We ran r²SCAN on ScNi$_2$Ge$_2$Si (I4/mmm, #139) and found that its resistivity × MFP, worst axis is 19.1 ×10⁻¹⁶ Ω m². When Y$_6$Ag$_2$In (Immm, #71) is calculated with r²SCAN, the resistivity × MFP, worst axis is 49.8 ×10⁻¹⁶ Ω m². We ran r2SCAN+rVV10 on ordered YTe$_{0.8}$S$_{0.2}$ (I4/mmm, #139) and found that its resistivity × MFP, worst axis is 265 ×10⁻¹⁶ Ω m². We ran r²SCAN on ZrRhIn2 (I4/mmm) and found that its resistivity × MFP, worst axis is 19.1 ×10⁻¹⁶ Ω m². When SrRhAl5 (P4/mmm) is calculated with r²SCAN, the resistivity × MFP, worst axis is 28.6 ×10⁻¹⁶ Ω m². We ran r²SCAN on Sr4Rh3O10 (I4/mmm) and found that its resistivity × MFP, worst axis is 269 ×10⁻¹⁶ Ω m² and its current spin polarization is -50 %. When MgPtIn$_4$ (I4/mcm, #140) is calculated with r²SCAN, the resistivity × MFP, worst axis is 21.7 ×10⁻¹⁶ Ω m². When Pd$_2$PtIn (Pmmn, #59) is calculated with r²SCAN, the resistivity × MFP, worst axis is 14.7 ×10⁻¹⁶ Ω m². We ran r²SCAN on ZnGa$_3$As$_4$ (I$\bar{4}$2m, #121) and found that its resistivity × MFP, worst axis is 23.8 ×10⁻¹⁶ Ω m². When Ca$_2$PdAl$_3$ (R$\bar{3}$m, #166) is calculated with r²SCAN, the resistivity × MFP, worst axis is 15.1 ×10⁻¹⁶ Ω m². When ordered TiTa$_{2.5}$Nb$_{0.5}$ (I4/mmm, #139) is calculated with r²SCAN, the resistivity × MFP, worst axis is 6.38 ×10⁻¹⁶ Ω m². We ran r²SCAN on LaRhSb (Pnma) and found that its resistivity × MFP, worst axis is 27.8 ×10⁻¹⁶ Ω m². We ran r²SCAN on YbPb (P4/mmm) and found that its resistivity × MFP, worst axis is 26.4 ×10⁻¹⁶ Ω m². We ran r²SCAN on Ca$_3$Pd$_4$In$_2$ (C2/m, #12) and found that its resistivity × MFP, worst axis is 25.8 ×10⁻¹⁶ Ω m². We ran r²SCAN on CaMg$_4$Ag (Pmma, #51) and found that its resistivity × MFP, worst axis is 24.5 ×10⁻¹⁶ Ω m². We ran r²SCAN on NpCo2Ge2 (I4/mmm) and found that its resistivity × MFP, worst axis is 20.8 ×10⁻¹⁶ Ω m². When Nb6NiGa2 (P-62m) is calculated with r²SCAN, the resistivity × MFP, worst axis is 32.4 ×10⁻¹⁶ Ω m². We ran r²SCAN on TiIr$_5$Al$_4$ (P4/mmm, #123) and found that its resistivity × MFP, worst axis is 20.7 ×10⁻¹⁶ Ω m². When YMgPt (Pnma, #62) is calculated with r²SCAN, the resistivity × MFP, worst axis is 33.6 ×10⁻¹⁶ Ω m². When Au$_2$GeBi (Pmmn, #59) is calculated with r²SCAN, the resistivity × MFP, worst axis is 14.8 ×10⁻¹⁶ Ω m². When SrCoGe$_2$ (R$\bar{3}$m, #166) is calculated with r²SCAN, the resistivity × MFP, worst axis is 26.7 ×10⁻¹⁶ Ω m² and the current spin polarization is 17 %. When Ac2MgRhO6 (P21/c) is calculated with r²SCAN, the resistivity × MFP, worst axis is 219 ×10⁻¹⁶ Ω m² and the current spin polarization is -100 %. We ran r²SCAN on TiIrSn (Pnma) and found that its resistivity × MFP, worst axis is 22.3 ×10⁻¹⁶ Ω m². We ran r²SCAN on Ca$_2$CoGa$_3$ (P6$_3$/mmc, #194) and found that its resistivity × MFP, worst axis is 31.2 ×10⁻¹⁶ Ω m². When Y$_2$MgFe$_2$ (P4/mbm, #127) is calculated with r²SCAN, the resistivity × MFP, worst axis is 25.8 ×10⁻¹⁶ Ω m² and the current spin polarization is 61 %. When TaRuRhPt (Pmmm, #47) is calculated with r²SCAN, the resistivity × MFP, worst axis is 13.4 ×10⁻¹⁶ Ω m². We ran r²SCAN on Sc$_5$ZrSn$_3$ (P6$_3$/mcm, #193) and found that its resistivity × MFP, worst axis is 45.7 ×10⁻¹⁶ Ω m² and its current spin polarization is 4 %. We ran r²SCAN on Ti$_6$NbRu$_5$ (Immm, #71) and found that its resistivity × MFP, worst axis is 13.1 ×10⁻¹⁶ Ω m². When Ag$_2$BiMnS$_4$ (Pmn2$_1$, #31) is calculated with r²SCAN, the resistivity × MFP, worst axis is 87.6 ×10⁻¹⁶ Ω m² and the current spin polarization is 100 %. When Mg$_2$Ni$_3$Rh (R$\bar{3}$m, #166) is calculated with r²SCAN, the resistivity × MFP, worst axis is 10.6 ×10⁻¹⁶ Ω m² and the current spin polarization is 7 %. When Hf$_2$NiPdCu$_2$In$_2$ (P$\bar{4}$m2, #115) is calculated with r²SCAN, the resistivity × MFP, worst axis is 18.2 ×10⁻¹⁶ Ω m². When ZnAs (Cm, #8) is calculated with r²SCAN, the resistivity × MFP, worst axis is 298 ×10⁻¹⁶ Ω m².